| compound | symmetry | functional | colour CIELAB (L*) | colour CIELAB (a*) | colour CIELAB (b*) | colour CIELAB (C*) |
|---|---|---|---|---|---|---|
| V2AuC | R-3m | r²SCAN | 82 | -2 | 9 | 9 |